Computed values

| Formula | Symmetry | System | Theory | Remark | Result |
|---|---|---|---|---|---|
| orthorhombic Al1 Mn1 Sn1 | Pnma | +0.8% biaxial strain in the (001) plane | PBEsol+DMFT | - | largest lasting moment of a d shell in the paramagnet 0.664 μB; largest instantaneous moment of a d shell 2.017 μB |
| rhombohedral ordered Zn0.25Cd0.75S0.25Te0.75 | R3m | - | PBEsol+U | - | hole mass (harmonic mean over directions) 0.145 m_e |
| orthorhombic Ag2 Ge1 S1 Te2 | Cmc21 | - | r2SCAN meta-GGA | doubtful: the gap is so narrow that the bands may be inverted | electron effective mass 0.09 m_e |
| hexagonal Ag2 Al3 Ba1 | P6/mmm | - | DFT (PBEsol) | - | volume 20.9 Å³/atom |
| Si5C | P3m1 | +0.8% biaxial strain in the (0001) plane | optPBE-vdW | - | density of states within about 0.2 eV of the Fermi level 0.052 states/eV per atom; energy relative to the unstrained cell 1.415 meV/atom; mean in-plane stress, positive in tension 1.662 GPa |
| tetragonal Ga3 Ir4 Zn1 | P4/mmm | - | HSE06 hybrid DFT | - | density of states within about 0.2 eV of the Fermi level 0.129 states/eV per atom |
| tetragonal Ta5 V1 | P4/mmm | -1.5% uniaxial strain along [110] | r2SCAN meta-GGA | - | density of states within about 0.2 eV of the Fermi level 1.410 states/eV per atom; energy relative to the unstrained cell 1.720 meV/atom; uniaxial stress, positive in tension -2.261 GPa |
| trigonal Pt1 S10 Sn2 Zr2 | P-3m1 | - | r2SCAN+D3(BJ) | - | lowest optical phonon at the zone centre (negative if imaginary) 15.58 cm⁻¹ |